Simulation summary

Crystal; Symmetry; Case; Method; Remark; Surface formation energy [J/m²]
Cs8O(N3)3(SeO4)F; P1; (1 0 -1) facet; r2SCAN+rVV10; perhaps lowered by a distortion; 0.25
calcium manganese niobium nitride CaMnNbN3; Cc; (0 0 1) facet; r2SCAN meta-GGA; may be polar; 1.34
rock salt PbPo; -; (2 1 1) facet; r2SCAN+rVV10; -; 0.45
actinium vanadium germanide AcVGe3; P63/mmc; (10-10) facet; DFT (PBEsol); -; 1.09
manganese iron nitride MnFeN2; I-42d; (1 1 1) facet; r2SCAN meta-GGA; -; 1.49
BaIn; Cmcm; (010) surface; DFT (PBEsol); -; 0.30
NaFePd6; Fm-3m; (111) surface; r2SCAN meta-GGA; -; 1.25
zirconium platinum silicide Zr4PtSi4; P21/c; (3 0 -2) facet; r2SCAN meta-GGA; -; 1.68
Cs2BaTiSe5; Pnma; (011) surface; r2SCAN+rVV10; -; 0.19
copper cobalt selenide CuCoSe2; Cm; (0 0 1) facet; r2SCAN meta-GGA; -; 0.31
NiAl2GeO6; R3; (0001) surface; r2SCAN meta-GGA; -; 1.77
cesium strontium cadmium iodide Cs2SrCdI6; R3; (10-14) facet; r2SCAN+rVV10; -; 0.16